Simulation summary

We ran DFT-PBEsol on trigonal Ta$_{2}$W$_{2}$MoN$_{5}$ (tantalum tungsten molybdenum nitride) (P3m1, #156) (uniaxial strain ε = +2.4% along [0001]) and found that its length of lattice vector a is 2.864 Å, its unit-cell edge length c is 14.61 Å, its calculated density is 14.33 g/cm^3, its average nearest-neighbor distance ⟨d$_{NN}$⟩ is 2.188 Å, its minimum distance from N to its nearest neighbors is 2.157 Å and its d$_{max}$ from N to its first coordination shell is 2.243 Å.
We ran DFT-r2SCAN on orthorhombic intermetallic IrNi$_{5}$ (Cmmm, #65) and found that its length of lattice vector a is 3.575 Å, its cell length b is 10.65 Å, its unit-cell edge length c is 3.554 Å, its calculated density is 11.92 g/cm^3, its average nearest-neighbor distance ⟨d$_{NN}$⟩ is 2.486 Å and its minimum distance from Ni to its nearest neighbors is 2.463 Å.
When orthorhombic B$_{3}$N$_{2}$P (Imm2, #44) (+1.2% biaxial strain parallel to (100)) is calculated with DFT-PBEsol, the length of lattice vector a is 2.763 Å, the cell length b is 8.498 Å, the unit-cell edge length c is 3.987 Å, the calculated density is 3.243 g/cm^3, the average nearest-neighbor distance ⟨d$_{NN}$⟩ is 1.657 Å and the minimum distance from P to its nearest neighbors is 1.857 Å.
We ran DFT-r2SCAN on InAlAsSb (Pmm2) (+1.2% uniaxial strain along [010]) and found that its length of lattice vector a is 4.317 Å, its cell length b is 4.391 Å, its unit-cell edge length c is 12.14 Å, its calculated density is 4.883 g/cm^3, its average nearest-neighbor distance ⟨d$_{NN}$⟩ is 2.623 Å and its minimum distance from As to its nearest neighbors is 2.511 Å.
When RbK₂InCl₄ (P2/m) is calculated with DFT-r2SCAN, the length of lattice vector a is 7.800 Å, the cell length b is 4.513 Å, the unit-cell edge length c is 7.882 Å, the calculated density is 2.664 g/cm^3, the average nearest-neighbor distance ⟨d$_{NN}$⟩ is 3.167 Å and the conventional-cell β is 109.2 deg.
We ran DFT-r2SCAN on tetragonal Ag$_{2}$HgSiSe$_{4}$ (I-42m, #121) and found that its length of lattice vector a is 5.862 Å, its unit-cell edge length c is 12.04 Å, its calculated density is 6.100 g/cm^3, its average nearest-neighbor distance ⟨d$_{NN}$⟩ is 2.433 Å, its minimum distance from Se to its nearest neighbors is 2.294 Å and its d$_{max}$ from Se to its first coordination shell is 2.714 Å.
When SnSi2 (I-4m2) is calculated with DFT-r2SCAN, the length of lattice vector a is 4.107 Å, the unit-cell edge length c is 17.51 Å, the calculated density is 3.932 g/cm^3, the average nearest-neighbor distance ⟨d$_{NN}$⟩ is 2.493 Å, the minimum distance from Si to its nearest neighbors is 2.419 Å and the d$_{max}$ from Si to its first coordination shell is 2.578 Å.
We ran DFT-PBEsol on monoclinic intermetallic Pb$_{7}$Sn$_{3}$ (C2/m, #12) (+2% biaxial strain parallel to (001)) and found that its length of lattice vector a is 17.76 Å, its cell length b is 5.044 Å, its unit-cell edge length c is 6.802 Å, its calculated density is 10.14 g/cm^3, its average nearest-neighbor distance ⟨d$_{NN}$⟩ is 3.379 Å and its minimum distance from Pb to its nearest neighbors is 3.351 Å.
We ran DFT-r2SCAN on hexagonal TaNb$_{2}$N$_{3}$ (tantalum niobium nitride) (P6$_{3}$/mmc, #194) and found that its length of lattice vector a is 2.963 Å, its unit-cell edge length c is 16.78 Å, its calculated density is 10.64 g/cm^3 and its average nearest-neighbor distance ⟨d$_{NN}$⟩ is 2.205 Å.
When Ta2TiSi2C5 (P3m1) (-3% biaxial strain in the (11-20) plane) is calculated with DFT-r2SCAN, the length of lattice vector a is 3.189 Å, the unit-cell edge length c is 13.21 Å, the calculated density is 7.301 g/cm^3, the average nearest-neighbor distance ⟨d$_{NN}$⟩ is 1.943 Å, the minimum distance from Ti to its nearest neighbors is 1.956 Å and the d$_{max}$ from Ti to its first coordination shell is 2.058 Å.
When monoclinic AlBN$_{2}$ (Cm, #8) (+0.5% biaxial strain parallel to (010)) is calculated with rev-vdW-DF2, the length of lattice vector a is 11.39 Å, the cell length b is 2.672 Å, the unit-cell edge length c is 4.934 Å, the calculated density is 3.086 g/cm^3, the average nearest-neighbor distance ⟨d$_{NN}$⟩ is 1.595 Å and the minimum distance from Al to its nearest neighbors is 1.872 Å.
We ran DFT-r2SCAN on Ga2Al2N3P (Cmm2) and found that its length of lattice vector a is 6.611 Å, its cell length b is 6.704 Å, its unit-cell edge length c is 4.683 Å, its calculated density is 4.263 g/cm^3, its average nearest-neighbor distance ⟨d$_{NN}$⟩ is 1.994 Å and its minimum distance from P to its nearest neighbors is 2.194 Å.
We ran DFT-r2SCAN on hexagonal K$_{3}$P (potassium phosphide) (P6$_{3}$/mmc, #194) (+3.6% biaxial strain parallel to (0001)) and found that its length of lattice vector a is 5.881 Å, its unit-cell edge length c is 9.948 Å, its calculated density is 1.653 g/cm^3, its average nearest-neighbor distance ⟨d$_{NN}$⟩ is 3.302 Å, its minimum distance from K to its nearest neighbors is 3.270 Å and its d$_{max}$ from K to its first coordination shell is 3.799 Å. As measured, unstrained K3P (Na3As type, P63/mmc) has a = 5.69, c = 10.05 Å.
We ran DFT-r2SCAN on In3SbTe2 (P-3m1) and found that its length of lattice vector a is 4.370 Å, its unit-cell edge length c is 10.66 Å, its calculated density is 6.791 g/cm^3 and its average nearest-neighbor distance ⟨d$_{NN}$⟩ is 3.058 Å.
We ran r2SCAN+D3(BJ) on monoclinic MoSSe (Cm, #8) (+1.5% biaxial strain parallel to (100)) and found that its length of lattice vector a is 12.71 Å, its cell length b is 3.286 Å, its unit-cell edge length c is 5.676 Å, its calculated density is 5.848 g/cm^3, its average nearest-neighbor distance ⟨d$_{NN}$⟩ is 2.449 Å and its minimum distance from Se to its nearest neighbors is 2.536 Å.
When monoclinic Ba$_{3}$In$_{2}$P$_{4}$ (barium indium phosphide) (C2/c, #15) is calculated with DFT-r2SCAN, the length of lattice vector a is 14.06 Å, the cell length b is 10.91 Å, the unit-cell edge length c is 7.134 Å, the calculated density is 4.643 g/cm^3, the average nearest-neighbor distance ⟨d$_{NN}$⟩ is 2.785 Å and the conventional-cell β is 90.37 deg.